DFT results

Formula & Case & Theory & Remark & Result \\
\hline
anti-aligned SnS$_2$ bilayer with a lateral offset midway between those of AbC AcB and AbC BaC stacking & sites lettered from the bottom, anions in capitals & rev-vdW-DF2 & not checked against measurements; sensitive to the choice of valence shells & stacking energy with respect to AbC AcB 19.23 meV per unit cell; interlayer spacing d (between the facing atomic planes) 3.082 angstrom \\
an antiparallel bilayer of HfS2 midway between AbC AcB and AbC BaC stacking & at -4% biaxial strain, sites lettered from the bottom, anions in capitals & rev-vdW-DF2 & not checked against measurements; sensitive to the choice of valence shells & stacking energy with respect to AbC AcB 10.91 meV per unit cell; interlayer spacing d (between the facing atomic planes) 3.067 angstrom \\
an antiparallel bilayer of PtSe2 on ZrS2 midway between AbC AcB and AbC BaC stacking & sites lettered from the bottom, anions in capitals, strained to a common lattice & r2SCAN+rVV10 & not checked against measurements & stacking energy with respect to AbC AcB 21.46 meV per unit cell; interlayer spacing d (between the facing atomic planes) 3.192 angstrom; electrostatic potential jump from the vacuum below to the vacuum above 12.6 mV \\
antiparallel-stacked bilayer ZrSe$_2$ (AbC CbA) & at -2% biaxial strain, sites lettered from the bottom, anions in capitals & optB86b-vdW & not checked against measurements; rough, as the gap is nearly or fully closed; sensitive to the choice of valence shells & stacking energy with respect to AbC AcB 68.96 meV per unit cell; interlayer spacing d (between the facing atomic planes) 3.546 angstrom \\